Computed values

r2SCAN+rVV10 on rev-vdW-DF2 geometries gives an ordered monolayer of the thiol C11H24OS (R-SH → RS* + H*, R = 11-hydroxyundecyl, H* on a surface anion) on clean (001) surface of monoclinic HfO2 (2-molecule cell, 2.53 molecules/nm²) (remark: not checked against measurements; includes a rearrangement of the surface) an energy of reaction per attached molecule starting from the unfunctionalised substrate and the gas (negative if downhill) of -2.69 eV. RPBE//rev-vdW-DF2 predicts that the elementary step AlCl* → Al* + Cl* on Al/Co-terminated CoAl(110) (remark: this method puts whole depositions too far uphill) has a ΔE_rxn (species adsorbed separately) of 0.92 eV. LAK on r2SCAN geometries predicts that an In atom (bonded to 5 O; 3.50 Å from the defect) at an O vacancy (charge +2; the missing O was bonded to 3 In; nearest metals In at 2.1 Å, In at 2.6 Å, In at 3.4 Å, In at 3.5 Å and In at 3.5 Å) in amorphous In-Zn oxide (In:Zn = 2:1) (remark: such values missed their lab check, which had only other elements; a learned potential made the glass) has a ¹¹⁵In quadrupolar coupling constant C_Q of -204 MHz. DD-PBE0 gives N_O in amorphous In-Ga-Zn-O (In:Ga:Zn = 2:1:3) (4-fold O site, pre-defect distances 1.94/1.97 Å to Zn and 2.12/2.27 Å to In) (remark: a learned potential made the glass; not checked against measurements, and a related check on crystals missed; a single hole may be bound too weakly; one site in one model) an effective Hubbard correlation energy U of the defect of -0.03 eV.